We ran ωB97M-V/SMD//B3LYP-D4 with no outer waters on the hydrated C6H7N3O2²⁻ ion in solution (singlet; ligand, in any protonation state: L-histidinate) and found that its intrinsic atomic orbital charge on the most negative donor atom is -0.79 e and its intrinsic atomic orbital charge on the most positive H is 0.288 e.
When C5H8O2 in water (singlet, protonated at C; ligand, in any protonation state: acetylacetonate) is calculated with ωB97M-V/SMD//B3LYP-D4 with no outer waters, the intrinsic atomic orbital charge on the most negative donor atom is -0.54 e.
When C4H7NO4 in water (singlet, closed by a hydrogen bond from an acidic OH to another of its oxygens, protonated at amine N and carboxyl O; ligand, in any protonation state: L-aspartate) is calculated with ωB97M-V/SMD//B3LYP-D4 with no outer waters, the intrinsic atomic orbital charge on the most negative donor atom is -0.69 e and the intrinsic atomic orbital charge on the most positive H is 0.391 e.
When C6H13NO4 in water (singlet, protonated at alcohol O ×2 and amine N; ligand, in any protonation state: bicinate) is calculated with ωB97M-V/SMD//B3LYP-D4 with no outer waters, the intrinsic atomic orbital charge on the most negative donor atom is -0.73 e and the intrinsic atomic orbital charge on the most positive H is 0.415 e.
We ran ωB97M-V/SMD//B3LYP-D4 with no outer waters on aqueous-phase C2H3N4⁻ (singlet; ligand, in any protonation state: 3-amino-1,2,4-triazole) and found that its intrinsic atomic orbital charge on the most negative donor atom is -0.63 e and its intrinsic atomic orbital charge on the most positive H is 0.317 e.
We ran ωB97M-V/SMD//B3LYP-D4 with no outer waters on C6H8O7 in water (singlet, protonated at alcohol O and carboxyl O ×3; ligand, in any protonation state: citrate) and found that its intrinsic atomic orbital charge on the most negative donor atom is -0.63 e and its intrinsic atomic orbital charge on the most positive H is 0.437 e.
We ran ωB97M-V/SMD//B3LYP-D4 with no outer waters on aqueous-phase C2H2N3⁻ (singlet; ligand, in any protonation state: 1,2,3-triazole) and found that its intrinsic atomic orbital charge on the most negative donor atom is -0.39 e.
When aqueous C3H12N2²⁺ (singlet, protonated at amine N ×2; ligand, in any protonation state: 1,3-diaminopropane) is calculated with ωB97M-V/SMD//B3LYP-D4 with no outer waters, the intrinsic atomic orbital charge on the most negative donor atom is -0.45 e and the intrinsic atomic orbital charge on the most positive H is 0.394 e.
We ran ωB97M-V/SMD//B3LYP-D4 with no outer waters on HI in water (singlet) and found that its intrinsic atomic orbital charge on the most negative donor atom is -0.08 e and its intrinsic atomic orbital charge on the most positive H is 0.083 e.